DFT results

1. stannite CuZn2InS4 in I-42m: r2SCAN εs 9.6
2. CsLaO2 in P63/mmc: r2SCANh εs 19.7
3. Al2GeTe in P-4m2: HSEsol εs 12.0
4. MgSiO3 in Pbcn: r2SCAN0 εs 6.4; vs measured: MgSiO3 (enstatite, Pbca): static permittivity 8.23 (natural mineral)